Calculated properties

NbSiAs (space group P4/nmm, no. 129), r2SCAN structure by DFT-PBEsol → product of bulk resistivity and electron mean free path for current along a, with constant mean free path 44.1 ×10⁻¹⁶ Ω m², ρλ along the c axis at constant λ 57.7 ×10⁻¹⁶ Ω m², resistivity scaling figure of merit ρλ (constant-λ approximation, from orientation-averaged σ) 47.9 ×10⁻¹⁶ Ω m²
Ru₂B₃ (space group P6₃/mmc, no. 194), r2SCAN structure by DFT (r2SCAN) → product of bulk resistivity and electron mean free path for current along a, with constant mean free path 13.1 ×10⁻¹⁶ Ω m², ρλ along the c axis at constant λ 19.5 ×10⁻¹⁶ Ω m², resistivity scaling figure of merit ρλ (constant-λ approximation, from orientation-averaged σ) 14.7 ×10⁻¹⁶ Ω m²